DFT results

alpha-quartz SiO2 (P3221), P on Si's site, charge 0, spin 1/2, about C2 symmetry, nucleus: Si with 4 O at 1.60 to 1.62 Å, 4.5 Å from the atom with the most spin, mean of 2 alike by DD-PBE0 on HSE06 geometries (remark: this charge is never the stable one) -> net unpaired spin inside the atomic Voronoi polyhedron 0.000 electrons
OsScGe (P-62m, hexagonal), geometry optimized at the r²SCAN level by HSE06 + Boltzmann transport with a constant relaxation time (remark: the same calculation in r2SCAN missed its lab check on Hall coefficients for a constant mean free path; a component's sign depends on the scattering that is assumed; may not be converged; so anisotropic that a polycrystal's value can lie far from the mean; numerically unsure, as it hardly conducts in one direction) -> initial slope dρ_H/dB of the ordinary Hall resistivity for B ∥ a at 295 K (negative if electron-like) 8.59 ×10⁻¹⁰ m³/C, RH (ordinary, B → 0, B ∥ c, T = 295 K, negative if electron-like) 77.5 ×10⁻¹⁰ m³/C, ordinary Hall effect (OHE) coefficient averaged over orientations at 295 K (weak field, negative for electrons) 31.6 ×10⁻¹⁰ m³/C